Computed values

We ran r2SCAN on a (110)-oriented slab of Al5 Cu1 (roughly 9 Å in thickness, a {111} face of the cubic parent, outermost aluminum substituted with gallium) and found that its work function is 4.1 eV.